Simulation summary

SnO on HfSSe
functional: r2SCAN+rVV10
areal binding energy: 12.0 meV Å⁻²
interlayer separation: 3.80 angstrom
interface dipole barrier: -0.161 eV

Fm-3m TiC(100) covered by I4/mmm Pt2Si(100)
functional: r2SCAN+rVV10
work of separation W_sep: 2.53 J m-2
shortest interatomic distance across the interface: 1.85 angstrom
Φ(Pt2Si) − Φ(TiC): 0.802 eV

Fm-3m Pd(111) on R-3m Sr3P2O8(0001)
functional: r2SCAN+rVV10
shortest interatomic distance across the interface: 2.78 angstrom
potential step due to the interface dipole: 2.36 eV

Fm-3m Pd(100) covered by P4/mmm FePd(001)
functional: r2SCAN+rVV10
work of separation W_sep: 5.77 J m-2
shortest interatomic distance across the interface: 2.61 angstrom
Φ(FePd) − Φ(Pd): -0.754 eV

Pm-3m LiTl(100) on Fd-3m ScNi2(100), fit 3
functional: r2SCAN+rVV10
work of separation W_sep: 2.34 J m-2
shortest interatomic distance across the interface: 2.57 angstrom
Φ(LiTl) − Φ(ScNi2): -0.492 eV

AlxGa1−xAs (x = 0.6875)/InxGa1−xP (x = 0.5) heterojunction, coherently strained to (001)-oriented GaAs
functional: HSE06 + spin-orbit coupling
conduction-band edge of In0.5Ga0.5P above that of Al0.6875Ga0.3125As: -0.110 eV
valence-band edge of Al0.6875Ga0.3125As above that of In0.5Ga0.5P: 0.0963 eV
theoretical Eg(Al0.6875Ga0.3125As): 1.95 eV
theoretical Eg(In0.5Ga0.5P): 1.94 eV

beta-K2SO4-type Cs2SeO4
functional: HSE06
theoretical band gap: 6.19 eV

P-421m BaS3(100)/P4/nmm Ba2OTe(001), coincidence cell 2
functional: r2SCAN+rVV10 with HSE06 band edges
valence-band edge of BaS3 above that of Ba2OTe: -1.04 eV
conduction-band edge of BaS3 above that of Ba2OTe: -1.00 eV

bilayer with ZrSe3 on top of HfNBr
functional: r2SCAN+rVV10 with HSE06 band edges
remark: this method failed a lab check: barrier for holes
valence-band edge of HfNBr above that of ZrSe3: -1.21 eV

a-SiO2/a-HfO2 (oxide layer: 75% Ga + 25% Mg)
functional: r2SCAN
remark: a learned potential made the glass
change in threshold voltage: 0.044 V
thickness increase: 1.93 angstrom
energy per cation relative to the crystalline oxide: 0.225 eV

Fm-3m SrF2(111) covered by R3m MoS2(0001)
functional: r2SCAN+rVV10
work of separation W_sep: 0.274 J m-2
shortest interatomic distance across the interface: 2.91 angstrom
potential step due to the interface dipole: 0.0260 eV

In0.125Al0.8125Ga0.0625N/Al0.875Ga0.125N on AlN(10−10)
functional: HSE06 + spin-orbit coupling
remark: this method failed a lab check: barrier for holes
valence-band edge of In0.125Al0.8125Ga0.0625N above that of Al0.875Ga0.125N: 0.198 eV